First-principles data

Compound & Symmetry & Case & Method & Calculated smallest direct gap [eV] & Directionally averaged hole effective mass (harmonic mean) [m0] \\
\hline
C2HgN2 & I-42d & at 2 GPa & HSE06+D3 & 6.278 & 2.189 \\